Computed values

compound; space group; theory; result
tetragonal Sr2UO2N2; I4/mmm, No. 139; r2SCAN; "number of 6d electrons per uranium atom in filled states 2.0; occupied U 6d band center relative to the valence band maximum -3.80 eV; number of 5f electrons per uranium atom in filled states 2.7; occupied U 5f band center relative to the valence band maximum -2.22 eV; number of 2p electrons per oxygen atom in filled states 5.0; occupied O 2p band center relative to the valence band maximum -3.03 eV"
hexagonal Hf3Cu4Si2; P-62m, No. 189; r2SCAN; "number of 5d electrons per hafnium atom in filled states 3.3; centroid of the occupied Hf 5d PDOS (EF = 0) -2.77 eV; number of 3d electrons per copper atom in filled states 9.7; centroid of the occupied Cu 3d PDOS (EF = 0) -3.60 eV; number of 3p electrons per silicon atom in filled states 3.2; centroid of the occupied Si 3p PDOS (EF = 0) -3.65 eV"
hexagonal Nb6FeAl2; P-62m, No. 189; r2SCAN; "unscreened free-electron (Drude) plasma energy 3.66 eV; smallest eigenvalue of the unscreened plasma frequency tensor 2.31 eV; lowest plasmon energy 19.33 eV; total solar absorptance of an opaque surface 40 %; visible light transmission (VLT) through a 10 nm film 17 %; width of the photon-energy range with hyperbolic dispersion 0.00 eV"
rhombohedral ScHCl; R-3m, No. 166; r2SCAN+rVV10; "electric field gradient (EFG) Vzz at scandium nuclei -0.43 ×10²¹ V/m²; asymmetry parameter of the electric field gradient at Sc 0.00; absolute value of the nuclear quadrupole coupling constant of scandium 2.27 MHz; highest Sc NQR frequency 0.487 MHz; electric field gradient (EFG) Vzz at hydrogen nuclei 0.10 ×10²¹ V/m²; asymmetry parameter of the electric field gradient at H 0.00"